Simulation summary

Calculations on the reaction O-H* + InCp → O-In* + CpH (InCp = (cyclopentadienyl)indium) at a full inhibitor layer of (dimethylamino)trimethylsilane (bound by SiMe3(NMe2) + H* → SiC3H9* + C2H7N; 2.8 per nm²), less one molecule per cell, on amorphous SiO$_2$ with 4.1 OH/nm² (1.45 nm² cell, gas at 10 Pa) with transition-state theory on ωB97M-V//r2SCAN+rVV10 (remark: not checked against measurements; one patch of a glass that a learned potential made; the slab has a lower form; with estimated vibrations) yield a log10 of the net rate per site in s⁻¹, ignoring competing reactions (150 °C) of -4.3, a log10 of the net rate per site in s⁻¹, ignoring competing reactions (250 °C) of -3.4 and a log10 of the net rate per site in s⁻¹, ignoring competing reactions (350 °C) of -2.7.
With transition-state theory on optB88-vdW//r2SCAN+rVV10, we obtain for the reaction [C6H17N2Si]* + Ti(NMe2)4 → NMe2* + [C6H17N2Si]Ti(NMe2)3* (Ti(NMe2)4 = tetrakis(dimethylamido)titanium) at a full inhibitor layer of bis(dimethylamino)dimethylsilane (bound by SiMe2(NMe2)2 → SiC6H17N2* + ½ H2; 1.9 per nm²) on bare Ru(0001) slab (1.57 nm² cell, gas at 10 Pa) (remark: not checked against measurements; from a constrained structure, not a true saddle; the final products' energy is unknown; with estimated vibrations) a log10 of the net rate per site in s⁻¹, ignoring competing reactions (150 °C) of -34.3, a log10 of the net rate per site in s⁻¹, ignoring competing reactions (250 °C) of -29.1 and a log10 of the net rate per site in s⁻¹, ignoring competing reactions (350 °C) of -25.5.
With transition-state theory on HSE06-D3(BJ)//r2SCAN+rVV10, we obtain for the reaction O-H* + MoO2Cl2 → O-MoO2Cl* + HCl at a full inhibitor layer of butyl(dimethylamino)dimethylsilane (bound by SiMe2(nBu)(NMe2) + H* → SiC6H15* + C2H7N; 2.7 per nm²), less one molecule per cell, on amorphous Al$_2$O$_3$ with 7.2 OH/nm² (1.11 nm² cell, gas at 10 Pa) (remark: not checked against measurements; one patch of a glass that a learned potential made; the reference layer relaxed to a lower form; the slab has a lower form; with estimated vibrations) a log10 of the net rate per site in s⁻¹, ignoring competing reactions (250 °C) of 1.7, a log10 of the net rate per site in s⁻¹, ignoring competing reactions (400 °C) of 1.1 and a log10 of the net rate per site in s⁻¹, ignoring competing reactions (550 °C) of 0.7.
With transition-state theory on HSE06-D3(BJ)//r2SCAN+rVV10, we obtain for the reaction O-H* + Ru(EtCp)2 → O-Ru(EtCp)* + EtCpH (Ru(EtCp)2 = bis(ethylcyclopentadienyl)ruthenium) at a full inhibitor layer of trimethoxy(propyl)silane (bound by Si(nPr)(OMe)3 + H* → SiC5H13O2* + CH4O; 2.5 per nm²), less one molecule per cell, on amorphous HfO$_2$ with 6.7 OH/nm² (1.19 nm² cell, gas at 10 Pa) (remark: not checked against measurements; a surface atom is drawn up, over an unknown barrier; an unconfirmed saddle; one patch of a glass that a learned potential made; the separated products may be too high; with estimated vibrations) a log10 of the net rate per site in s⁻¹, ignoring competing reactions (150 °C) of -34.0, a log10 of the net rate per site in s⁻¹, ignoring competing reactions (250 °C) of -26.8 and a log10 of the net rate per site in s⁻¹, ignoring competing reactions (350 °C) of -22.3.
Calculations on the reaction C6H4N3* + H* → benzotriazole at a full inhibitor layer of benzotriazole (bound by benzotriazole + NH2* → C6H4N3* + NH3; 3.4 per nm²) on amorphous Si$_3$N$_4$ film surface with NH$_2$ and NH site densities of 4.3 and 4.3 nm⁻², respectively (1.16 nm² cell) with transition-state theory on rev-vdW-DF2//r2SCAN+rVV10 (remark: r2SCAN+rVV10 missed its lab check on layers' densities and losses; its edge-sharing tetrahedra may be unusually reactive; one patch of a glass that a learned potential made; the loss may only thin the layer; the products lie above the transition state; the saddle may be that of another motion; the slab has a lower form) yield a log10 of the net rate per site in s⁻¹, ignoring competing reactions (150 °C) of -24.3, a log10 of the net rate per site in s⁻¹, ignoring competing reactions (250 °C) of -16.5, a log10 of the net rate per site in s⁻¹, ignoring competing reactions (350 °C) of -11.4 and a log10 of the net rate per site in s⁻¹, ignoring competing reactions (450 °C) of -7.8.
With transition-state theory on r2SCAN+rVV10, we obtain for the reaction [C5H4N]* + Hf(OtBu)4 → OtBu* + [C5H4N]Hf(OtBu)3* (Hf(OtBu)4 = tetrakis(tert-butoxo)hafnium) at a full inhibitor layer of pyridine (bound by pyridine → C5H4N* + ½ H2; 4.7 per nm²), less one molecule per cell, on bare Cu(111) slab (1.48 nm² cell, gas at 10 Pa) (remark: not checked against measurements; a surface atom is drawn up, over an unknown barrier; from a constrained structure, not a true saddle; the final products' energy is unknown; with estimated vibrations) a log10 of the net rate per site in s⁻¹, ignoring competing reactions (150 °C) of -32.2, a log10 of the net rate per site in s⁻¹, ignoring competing reactions (250 °C) of -26.9 and a log10 of the net rate per site in s⁻¹, ignoring competing reactions (350 °C) of -23.2.